Computed values

FeSc2Ta (Imm2) by r²SCAN+rVV10 -> electronic DOS in a window of about ±0.2 eV centered on the Fermi energy 0.554 states/eV per atom, Fermi velocity averaged over the Fermi surface 3.558 10⁵ m/s
Li3TaNb2Co3Al3 (P1) by GGA-PBEsol -> isotropic aggregate VS 3.476 km s⁻¹, θD^el 484.7 K
InSc2Zn5 (Amm2) by GGA-PBEsol -> V/N 16.8 Å³ per atom
CaMgCu2Al2 (P-3m1) by SevenNet-0 (machine-learned potential) -> modulus of rigidity (Hill average) 25.56 GPa, aggregate Young's modulus Y (VRH) 67.53 GPa, elastic stiffness constant C11 120.5 GPa, elastic stiffness constant C12 62.33 GPa, elastic stiffness constant C13 37.98 GPa, elastic stiffness constant C33 75.32 GPa
CoPt2Cu2 (P-3m1), -2.4% uniaxial strain along [0001] by EAM (force field) -> strain energy per atom 4.410 meV/atom, applied uniaxial stress (σ > 0 for tension) -4.749 GPa
Al5As3Se3 (Pmm2), under 1.5 GPa by GGA-PBEsol -> V/N 23.2 Å³ per atom
C4Nb3 (Immm) by HSE -> V/N 10.2 Å³ per atom
C3H6N8 (P-1), at 1.5 GPa by HSEsol -> theoretical VBM–CBM gap 5.18 eV
As3Ga7P2Sb2 (Cm) by PET-OMat-S (machine-learned potential) -> V/N 24.6 Å³ per atom
CuGa4Ir3La2 (P-4m2), (110)-plane biaxial strain: -2% by optB88-vdW -> electronic DOS in a window of about ±0.2 eV centered on the Fermi energy 0.722 states/eV per atom
HfLaO6Sb (P312) by MS1 (remark: doubtful) -> directionally averaged hole effective mass (harmonic mean) 3.258 m₀
C3H5N9 (P-1) by r²SCAN+D3(BJ) -> theoretical VBM–CBM gap 3.52 eV